DFT results

Within HSE12, Cu<sub>4</sub>Fe<sub>3</sub> (space group R3, No. 146) (+4.5% biaxial strain in the (10-10) plane, other dimensions held) (remark: doubtful: the cells may be in different spin or electronic states, so their differences needn't come from the stated change) is found to have a net magnetization of 1.38 μB/atom.
Within PBEsol+SOC, VRu4Ge3 (space group I4/mmm) is found to have a net magnetization of 0.10 μB/atom.
Cu<sub>4</sub>Ni<sub>3</sub>Rh (space group I4/mmm, No. 139) (at 10 GPa) was studied in GGA-PBEsol, where its net magnetization equals 0.14 μB/atom.
Within r²SCAN, MnMgBaO<sub>4</sub> (space group I4mm, No. 107) is found to have a net magnetization of 0.00 μB/atom.
Within GGA-PBEsol, L10 NiFe (space group P4/mmm, No. 123) (+2.4% uniaxial strain along [001]) is found to have a net magnetization of 1.58 μB/atom. In experiments on unstrained Fe0.5Ni0.5 (alloy, Fm-3m), the saturation moment per atom is 1.56 μB (single crystal, 300 K, disordered, volume magnetization).
MnSrTeO<sub>6</sub> (space group P312, No. 149) was studied in MS-PBEl, where its net magnetization equals 0.33 μB/atom.
Within GAM, L12 Mn<sub>3</sub>Ge (space group Pm-3m, No. 221) (+1.6% biaxial strain in the (111) plane) is found to have a net magnetization of 2.85 μB/atom. As measured, unstrained Mn3Ge (D0_22, I4/mmm) has a saturation moment per atom of 0.23 μB (298 K, composition Mn3.4Ge).
CuYF<sub>6</sub> (space group R-3, No. 148) was studied in GGA-PBEsol, where its net magnetization equals 0.25 μB/atom.
Ir<sub>4</sub>MnLu<sub>2</sub>As<sub>3</sub> (space group P-4m2, No. 115) was studied in MGGAC (remark: not the ground state), where its net magnetization equals 0.34 μB/atom.
ZnMn (space group P4/mmm, No. 123) was studied in r²SCAN+SOC, where its net magnetization equals 1.85 μB/atom.
Pd<sub>5</sub>Ni<sub>5</sub>Fe<sub>2</sub> (space group Pmmm, No. 47) (Pmmm order with 67% unlike pairs) was studied in BEEF-vdW, where its net magnetization equals 0.92 μB/atom.
Within GGA-PBEsol, copper molybdate (space group Cmcm, No. 63) (+1.6% uniaxial strain along [100]) is found to have a net magnetization of 0.17 μB/atom.
vanadium oxydibromide (space group Immm, No. 71) (spins alternating (001) planes) was studied in rev-vdW-DF2, where its net magnetization equals 0.00 μB/atom.
BiVO<sub>3</sub> (space group Pm-3m, No. 221) (on the lattice of AlBiO3) was studied in r²SCAN, where its net magnetization equals 0.36 μB/atom.
Pt<sub>3</sub>CoIr<sub>4</sub>Sr<sub>8</sub> (space group R3m, No. 160) was studied in GGA-PBEsol, where its net magnetization equals 0.13 μB/atom.
Within mTASK, Fe3Co5Pd2 (space group P3m1) is found to have a net magnetization of 1.93 μB/atom.